* Zr2GeSiO8 (space group P2/m): r2SCAN effective mass of electrons 0.52 m_e
* ZnIn2SeS3 (space group Cm): PBEsol (remark: doubtful) static dielectric constant κ 11